Calculations on the recoil ejection of H2O from the surface of GaN(0001) with 0.75 ML OH and 0.25 ML H2O on top Ga sites (COM kick to H2O along the outward normal, 1 O-Ga bond to slab, group's O at depth 0.52 Å from topmost atom, A_cell = 1.05 nm², T = 0 K) with r²SCAN yield an interatomic distance in the O–Ga bond to the surface before momentum transfer of 1.95 Å, a ⟨d(O-H)⟩ within the group before the kick of 1.01 Å, a total Bader charge of the group before recoil of 0.06 e, a net Bader charge of the kicked oxygen atom prior to recoil of -1.37 e and an average QTAIM charge of the Ga atoms directly bonded to it before the impulse of 1.67 e.